Computed values

We ran DFT-PBEsol on a neutral missing Au atom in orthorhombic Au2Ca (Imma, #74) (24-atom cell) and found that its DOS within ~0.4 eV of EF is 0.339 states/eV per atom.